First-principles data

| crystal | space group | case | method | average volume per atom [Å3/atom] |
|---|---|---|---|---|
| CrInO2 | C2/m, No. 12 | -0.75% (010) biaxial strain | PET-OMat-S (machine-learned potential) | 13.2 |